Task: estimate the DFT-PBEsol result for WNbAl₁₀ in P312, No. 149 (-2% uniaxial strain along [0001]).
Answer: unit-cell parameter a 4.944 angstrom, c-axis length 8.754 angstrom, calculated density 4.897 g/cm³, nearest-neighbor distance averaged over all atoms 2.727 angstrom, shortest W nearest-neighbour distance 2.714 angstrom and longest W bond length in the first coordination shell 2.855 angstrom

Task: estimate the PBE+U result for Ca₂GdPt₃As₃ in I4₁md, No. 109.
Answer: unit-cell parameter a 4.205 angstrom and c-axis length 44.44 angstrom